Simulation summary

We ran r2SCAN on Al2MgSiN4 in Cmc2_1, orthorhombic and found that its G is 118 GPa and its Young modulus is 296 GPa.
We ran r2SCAN+U on CuAg2O4 in P2_1/c, monoclinic and found that its G is 38 GPa and its Young modulus is 101 GPa.
When Li2TeO3 in P-1, triclinic is calculated with r2SCAN+D4, the G is 21 GPa and the Young modulus is 50 GPa.
We ran r2SCAN+rVV10 on BiNaTe2 in R-3m, rhombohedral and found that its G is 19 GPa and its Young modulus is 48 GPa.
When Na2AuP in Cmcm is calculated with r2SCAN, the G is 17 GPa and the Young modulus is 44 GPa.
We ran r2SCAN on Sc4Sb3Se in Cmmm and found that its G is 45 GPa and its Young modulus is 113 GPa.
We ran r2SCAN+rVV10 on Th2CBr2 in R-3m, rhombohedral and found that its G is 22 GPa and its Young modulus is 56 GPa.
We ran r2SCAN+U on AlCo2Cu3O6 in P-3m1, trigonal and found that its G is 77 GPa and its Young modulus is 205 GPa.
When MgSc2O4 in Fd-3m is calculated with r2SCAN, the G is 81 GPa and the Young modulus is 207 GPa.
When LaThBiTe in P4/nmm is calculated with r2SCAN, the G is 37 GPa and the Young modulus is 93 GPa.
When Sn2SbTe2 in R3m, rhombohedral is calculated with r2SCAN, the G is 20 GPa and the Young modulus is 49 GPa.
We ran r2SCAN on SrAl2O7B2 in R-3c, rhombohedral and found that its G is 34 GPa and its Young modulus is 92 GPa.
We ran r2SCAN+D4 on C6H8BN3 in Cc and found that its G is 8 GPa and its Young modulus is 22 GPa.
When Mn3PbSrBa2O10 in Cmc2_1, orthorhombic is calculated with r2SCAN, the G is 39 GPa and the Young modulus is 103 GPa.
As measured, CdTe (F-43m) has a shear modulus of 14 GPa (polycrystal, 298 K) and a Young's modulus of 38.4 GPa. We ran r2SCAN+rVV10 on rock-salt CdTe in Fm-3m and found that its G is 23 GPa and its Young modulus is 61 GPa.
When PbGeAsO6 in P312, trigonal is calculated with r2SCAN+rVV10, the G is 75 GPa and the Young modulus is 192 GPa.
We ran r2SCAN+rVV10 on Mo8BS16Cl3 in R32, rhombohedral and found that its G is 25 GPa and its Young modulus is 62 GPa.
When MgTiIr2 in Fm-3m is calculated with r2SCAN, the G is 126 GPa and the Young modulus is 317 GPa.
When Cd2MgSb2 in P4_2/nmc, tetragonal is calculated with r2SCAN, the G is 18 GPa and the Young modulus is 48 GPa.
We ran r2SCAN on Th5Sb3 in P4/mmm, tetragonal and found that its G is 27 GPa and its Young modulus is 73 GPa.
When BaCa2SbN in P63/mmc is calculated with r2SCAN, the G is 36 GPa and the Young modulus is 87 GPa.
We ran r2SCAN+rVV10 on Be2NOF5 in P212121 and found that its G is 12 GPa and its Young modulus is 32 GPa.
When ReCa2C2 in Pnma, orthorhombic is calculated with PBEsol, the G is 41 GPa and the Young modulus is 102 GPa.
When PaAcO4 in R-3m, rhombohedral is calculated with r2SCAN, the G is 70 GPa and the Young modulus is 186 GPa.
We ran r2SCAN on Li3MgPd4Be16 in P-43m and found that its G is 96 GPa and its Young modulus is 227 GPa.
When SF4 in Fdd2 is calculated with r2SCAN+rVV10, the G is 3 GPa and the Young modulus is 7 GPa.
We ran r2SCAN+U on FeIn3O6 in Ia-3 and found that its G is 69 GPa and its Young modulus is 183 GPa.
When Al2PtRu in P4/mmm, tetragonal is calculated with r2SCAN, the G is 105 GPa and the Young modulus is 271 GPa.
When SrNi2Ge in R-3m is calculated with r2SCAN, the G is 36 GPa and the Young modulus is 93 GPa.
When YCa2Sr6O9 in P-3m1, trigonal is calculated with r2SCAN+rVV10, the G is 69 GPa and the Young modulus is 170 GPa.
When CoZnS2 in I-42d, tetragonal is calculated with r2SCAN+rVV10, the G is 35 GPa and the Young modulus is 91 GPa.
We ran r2SCAN on Sn33AuBa3 in R3m, rhombohedral and found that its G is 14 GPa and its Young modulus is 37 GPa.